Simulation summary

| crystal | symmetry | case | functional | bulk modulus [GPa] | lab value |
|---|---|---|---|---|---|
| YScAu2Pb2 | P3m1 | - | PET-MAD-S 1.6 (machine-learned potential) | 73 | - |
| SrCaFeGeO6 | P4/nmm | - | PET-OMat-S (machine-learned potential) | 133 | - |
| AlGeTaO6 | P42nm | - | SevenNet-0 (machine-learned potential) | 210 | - |
| SnTe | P63/mmc | - | PET-MAD-S 1.6 (machine-learned potential) | 38 | SnTe (cubic, Fm-3m): bulk modulus = 44.7 GPa (single crystal, 150 K, from single-crystal elastic constants) |
| Ru2CoNiAl4 | P4mm | cell parameters taken from Ru2PtNiAl4 | GGA-PBEsol | 154 | - |
| Nb2Ni | Fmmm | cell parameters taken from Nb2Pd | r²SCAN | 131 | - |
| Sc2Zn2O5 | P-3m1 | - | rev-vdW-DF2 | 76 | - |
| Hg2Cd5S7 | I-4m2 | - | SevenNet-0 (machine-learned potential) | 49 | - |
| BaTiO3 | Pm-3m | at 12 GPa | rigid-ion Morse (force field) | 217 | BaTiO3 (cubic perovskite, Pm-3m) at ambient pressure: bulk modulus = 200 GPa |
| ZrPt5Cu2 | I4/mmm | - | r²SCAN | 224 | - |
| SnHgS2 | P-3m1 | - | GGA-PBEsol | 24 | - |
| LuZn2Ga | Cmcm | - | PET-OMat-S (machine-learned potential) | 78 | - |
| ordered Ta0.5Nb0.5C | P-6m2 | - | GGA-PBEsol | 328 | - |
| Rb2TeCl4I2 | I4/m | - | PET-OMat-S (machine-learned potential) | 6 | - |
| Ru3Pd3Al5Sn | Cmm2 | - | PET-OMAD-S (machine-learned potential) | 177 | - |
| ScB6As7 | R3 | cell parameters taken from AlB6As7 | PET-OMat-S (machine-learned potential) | 122 | - |